crystal	space group	case	functional	remark	result	observed
C₁₄H₁₆Cu₂N₈S₄	P1̄	2 GPa	HLE16	-	largest atomic spin magnetic moment 0.329 μ_B	-
C₄H₁₀Se	P1	(010) plane strained biaxially by +1.5%, remaining dimensions unchanged	HSE06+D3	-	me* 1.02 m₀	-
Hf2VAl	P4/mmm	on the lattice of Hf2VIn	PBEsol+SOC	-	net magnetic moment μ 0.29 μB per atom	-
Ti₂Ta₂Ru₂Co₃Ni₃	R3m	-	HSE06	doubtful: it includes the strain energy of another functional's geometry	enthalpy of formation 0.00 eV/atom	-
4H-ZnS	P63mc	-	HSE06@PBE	-	theoretical band-gap energy 3.44 eV	band gap 3.85 eV (4H)
LiAu₂F₄	Fd3̄m	-	WC	-	density of states within about 0.4 eV of the Fermi energy 1.359 states/eV per atom	-
Ti₂TaW₅	P4₂/mmc	-	PBEsol	-	volume 15.7 Å³ per atom	-
Hf₃Co₂Ni₂Si₅	Pmm2	-	SevenNet-l3i5 (machine-learned potential)	-	polycrystalline shear modulus in the Voigt-Reuss-Hill approximation 37.68 GPa; E_VRH 104.5 GPa; polycrystalline Poisson's ratio ν (Hill average) 0.387; polycrystalline longitudinal sound velocity 5.005 km s⁻¹; S-wave velocity of the polycrystalline material 2.149 km s⁻¹; Debye temperature from elastic constants 290.3 K	-